Computed values

Within HSE06, Mg2Zn2S3Te (Amm2, No. 38) ([010] axis strained uniaxially by -3.6%) is found to have a computed minimum direct band gap of 2.039 eV, a ΔE vs. the undeformed cell of 6.846 meV atom⁻¹ and an applied uniaxial stress (σ > 0 for tension) of -2.610 GPa.
AlB2-type TiB2 (P6/mmm, No. 191) was studied in r2SCAN (remark: doubtful: two programs disagree under PBEsol), where its electron-phonon resistivity at 300 K equals 6.8 μΩ·cm. As measured, it has a resistivity of 6.6 μΩ cm (single crystal, 298 K).
Sn3GeSi2 (Imm2, No. 44) was studied in r2SCAN, where its a-axis lattice constant equals 4.251 angstrom, its unit-cell edge length b equals 4.280 angstrom, its cell length c equals 18.25 angstrom, its mass per unit volume equals 4.851 g/cm³ and its average nearest-neighbor distance ⟨d_NN⟩ equals 2.573 angstrom.
Within PET-OMAD-S (machine-learned potential), Rb2SrCd2S4 (C2/m, No. 12) (ε_biax = +2% in the (001) plane) is found to have a ΔE vs. the undeformed cell of 4.118 meV atom⁻¹ and an avg. in-plane stress (+ = tension) of 1.154 GPa.
Within r2SCAN, CsCl-type MnPd (+2% biaxial strain parallel to (110), zero out-of-plane strain) (remark: not the ground state; doubtful) is found to have a mean Fermi speed of 5.413 10⁵ m/s.
Sc2GeSe (R-3m, No. 166) was studied in PET-MAD-S 1.6 (machine-learned potential), where its atomic volume equals 20.9 Å^3/atom.
Within MACE-MPA-0 (machine-learned potential), KAgAcScSe4 (P2/m) is found to have an atomic volume of 27.9 Å^3/atom.
InGe2 (C2/m, No. 12) was studied in LDA, where its DOS within ~0.2 eV of E_F equals 0.447 states/eV per atom and its mean Fermi speed equals 11.74 10⁵ m/s.
Ba3SrTa2O9 (P-3m1, No. 164) was studied in r2SCAN+D3(BJ)-ATM (remark: without LO-TO splitting), where its highest Γ-point phonon frequency equals 844 cm^-1.
Within optB88-vdW, Sr5Se4Te (Immm) (+3.6% uniaxial strain along [001]) is found to have an atomic volume of 32.5 Å^3/atom.
BeMgZn2Te4 (P-42m) was studied in PBEsol (remark: without LO-TO splitting), where its highest Γ-point phonon frequency equals 417 cm^-1.
Within PBEsol, Ag2GeSiTe4 (Fmm2, No. 42) is found to have a bulk modulus K of 39 GPa.
Within GFN1-xTB (tight binding), In4P3Bi (Amm2, No. 38) is found to have an atomic volume of 30.0 Å^3/atom.
FeWF6 (Fm-3m, No. 225) was studied in r2SCAN (remark: doubtful: the run may have ended in a false, metastable or unconverged electronic or spin state), where its lowest zone-center optical phonon frequency (negative if imaginary) equals -856.3 cm^-1.
Within SevenNet-0 (machine-learned potential), Ca2RhPdZn (Cm, No. 8) is found to have an atomic volume of 21.4 Å^3/atom.
Ga4N2PAs (I-42m, No. 121) was studied in PET-OMat-S (machine-learned potential), where its lowest zone-center optical phonon frequency (negative if imaginary) equals 115.3 cm^-1.